Simulation summary

According to r2SCAN, Gd2Ga3Ge in P-6m2 has a shear modulus of 55 GPa and a Young's modulus of 135 GPa.
Experiment gives Al3BC3 (phase not stated) a shear modulus of 64 GPa (ceramic) and a Young's modulus of 163 GPa (ceramic). According to PBE, Al3BC3 in P63/mmc has a shear modulus of 56 GPa and a Young's modulus of 150 GPa.
According to r2SCAN, Ba2Sc2O5 in P4/nmm has a shear modulus of 46.8 GPa and a Young's modulus of 119 GPa.
At the r2SCAN level, CsU2O6Cl in Cmmm, No. 65 shows a shear modulus of 12 GPa and a Young's modulus of 31 GPa.
At the r2SCAN level, LiWOs2 in Fm-3m shows a shear modulus of 105 GPa and a Young's modulus of 279 GPa.
According to r²SCAN+rVV10, K2PtS2 in Immm, No. 71 has a shear modulus of 23 GPa and a Young's modulus of 60 GPa.
At the r²SCAN+rVV10 level, Ag2Pb3Se4 in R-3m, No. 166 shows a shear modulus of 23 GPa and a Young's modulus of 61 GPa.
At the r2SCAN level, Ba2MgO3 in Immm, No. 71 shows a shear modulus of 39 GPa and a Young's modulus of 102 GPa.